Calculated properties

rhombohedral ordered Mg₀.₅Cd₀.₅Se [R3m, no. 160] by SOGGA => formation enthalpy -0.82 eV atom⁻¹
Ta2Cr3Mn [R-3m] by r²SCAN => formation enthalpy 0.07 eV atom⁻¹
orthorhombic ordered BaRu₂GeAs₀.₅P₀.₅ [Amm2, no. 38] by PBEsol => formation enthalpy -0.65 eV atom⁻¹
HfRh4Zn2Si [P4/mmm] by r²SCAN => formation enthalpy -0.83 eV atom⁻¹
monoclinic PdAl₃ [P2₁/m, no. 11] by PET-MAD-S 1.6 (machine-learned potential) => formation enthalpy -0.41 eV atom⁻¹
RbScIn2Cl6 [R3] by PBEsol => formation enthalpy -1.61 eV atom⁻¹
cubic ZrPtGe [F4̄3m, no. 216] by PBEsol => formation enthalpy -1.03 eV atom⁻¹
monoclinic Si₂C₃ [C2/m, no. 12] by vdW-DF-cx (remark: doubtful: it includes the strain energy of another functional's geometry) => formation enthalpy 0.57 eV atom⁻¹
monoclinic In₃Te₂S₂ [C2/m, no. 12] by TM (remark: doubtful: it includes the strain energy of another functional's geometry) => formation enthalpy -0.44 eV atom⁻¹
rhombohedral CaAgSeI [R3̄m, no. 166] by r2SCAN+D3(BJ) => formation enthalpy -1.41 eV atom⁻¹
CaYAuAg [F-43m] by HSE06 => formation enthalpy -0.54 eV atom⁻¹
orthorhombic Co₂RhNi₃Sc₆ [Immm, no. 71] by PBEsol => formation enthalpy -0.53 eV atom⁻¹
trigonal VHfMoC₃ [P3̄m1, no. 164] by PBEsol => formation enthalpy -0.47 eV atom⁻¹
tetragonal FeNi₄ [I4/m, no. 87] by TM => formation enthalpy -0.04 eV atom⁻¹
MgHg6Se5Te2 [R3m] by PBEsol => formation enthalpy -0.29 eV atom⁻¹
ScLa2Ga3 [P4/mmm] by PET-OMat-S (machine-learned potential) => formation enthalpy -0.56 eV atom⁻¹
rhombohedral SnHgS₂ [R3̄m, no. 166] by RPA@r2SCAN => formation enthalpy -0.44 eV atom⁻¹
orthorhombic ordered Cd₀.₇₅Zn₀.₂₅O [Cmmm, no. 65] by PBEsol => formation enthalpy -1.10 eV atom⁻¹
cubic MgRuNiAl [F4̄3m, no. 216] by LAK => formation enthalpy -0.43 eV atom⁻¹
orthorhombic SrCaSn [Pnma, no. 62] by PBEsol => formation enthalpy -0.72 eV atom⁻¹
Ti4Co2Al3Ga3 [I4/mmm] by r²SCAN => formation enthalpy -0.45 eV atom⁻¹
Li4TiS4 [I-42m] by SevenNet-l3i5 (machine-learned potential) => formation enthalpy -1.34 eV atom⁻¹
hexagonal TiWSe₂Te₂ [P6̄m2, no. 187] by vdW-DF-cx (remark: doubtful: it includes the strain energy of another functional's geometry) => formation enthalpy -0.51 eV atom⁻¹
tetragonal ZrHfPt [P4/nmm, no. 129] by MS2 (remark: doubtful: it includes the strain energy of another functional's geometry) => formation enthalpy -0.75 eV atom⁻¹